DFT results

cubic Ag₃CuBr₄ [P4̄3m]
functional: GGA-PBEsol
effective mass of electrons: 0.13 m_0

trigonal ordered InP₀.₇₅As₀.₂₅ [P3m1]
functional: HSE
effective mass of electrons: 0.07 m_0

LiCuGa2Se4 [I-4]
functional: TASK
effective mass of electrons: 0.22 m_0

InGa3Sb4Se4 [Cm]
functional: LDA
effective mass of electrons: 0.26 m_0

InSn3C3N [Pm]
functional: LAK
effective mass of electrons: 0.12 m_0

monoclinic Cd₂Si₂PSb₃ [C2]
functional: GGA-PBEsol
effective mass of electrons: 0.06 m_0

tetragonal AgCs₅O₂Te [P4/mmm]
functional: GGA-PBEsol
effective mass of electrons: 0.49 m_0

Al3AsSb2 [Imm2]
functional: LMBJ
effective mass of electrons: 0.30 m_0